MgCd7Se6Te2 [No. 5] was studied in evGW0@r2SCAN, where its computed widest gap near the Fermi level equals 1.535 eV and its computed gap between filled and empty levels equals 1.535 eV.
Within HISS, Bi at the As position in GaAs [No. 136] (substituted fraction x = 1/16) is found to have a computed widest gap near the Fermi level of 1.390 eV and a computed gap between filled and empty levels of 1.390 eV. In the lab, undoped GaAs (zincblende, F-43m) shows a band gap of 1.43 eV.
Within PBEsol, a neutral missing S atom (site 2 of 4) in CdS [No. 160] (calculated in a cell of 32 atoms) is found to have a computed widest gap near the Fermi level of 1.441 eV and a computed gap between filled and empty levels of 1.441 eV. As measured, undoped CdS (P63mc) has a band gap of 2.4 eV (bulk).
Within HISS, Ba7Tl12Zn2S14 [No. 1] (intermediate pair) is found to have a computed widest gap near the Fermi level of 1.639 eV and a computed gap between filled and empty levels of 1.639 eV.
Se at the S position (3-fold site) in a sheet of Sc2S3 (substituted fraction x = 1/21) was studied in HSEsol, where its computed widest gap near the Fermi level equals 2.877 eV and its computed gap between filled and empty levels equals 2.877 eV.
Within HSE06, a neutral missing O atom (site 7 of 7) in ThTa2O7 [No. 2] (calculated in a cell of 40 atoms) is found to have a computed widest gap near the Fermi level of 2.518 eV and a computed gap between filled and empty levels of 2.026 eV.
Within HSE06, Mo at the Nb position in GaNbO4 [No. 13] (substituted fraction x = 1/8) is found to have a computed widest gap near the Fermi level of 2.242 eV, a computed gap between filled and empty levels of 1.925 eV, a net spin moment of the cell of 1 μB and a largest spin moment on one atom of 0.568 μB.
kesterite Cu2ZnSnS4 was studied in HSE06, where its computed widest gap near the Fermi level equals 1.352 eV and its computed gap between filled and empty levels equals 1.352 eV.